{"formula": "2H-tantalum disulfide", "xc": "r²SCAN+D3(BJ)", "lattice parameter a [Å]": 3.319, "unit cell dimension c [Å]": 12.11, "measured": "a = 3.316 Å (2H (C27))"}
{"formula": "ErSCl", "sg": "Pmmn", "xc": "HSE06+D3(BJ)", "magnetic moment per atom [μ_B/atom]": 1.00}